Simulation summary

Compound & Symmetry & System & Functional & Result \\
\hline
Mg2NiWO6 & R3 & at 300 K & r²SCAN+U & 50% thermal conductivity accumulation frequency at 100 nm grain size 84 cm⁻¹; 90% thermal conductivity accumulation frequency at 100 nm grain size 201 cm⁻¹ \\
K3Au3Sb2 & R-3m, rhombohedral & - & r²SCAN and r²SCAN+rVV10 & static dielectric constant κ 15.4 \\
Ti(AsO4)F & C2/c, monoclinic & holes & r²SCAN+SOC & peak thermoelectric power factor per relaxation time at 300 K 7.3 ×10¹⁰ W/(m K² s); peak thermoelectric power factor per relaxation time at 600 K 16 ×10¹⁰ W/(m K² s); peak thermoelectric power factor per relaxation time at 900 K 22 ×10¹⁰ W/(m K² s) \\
LaAu(CO3)2 & C2/c, monoclinic & - & r²SCAN & static dielectric constant κ 8.5 \\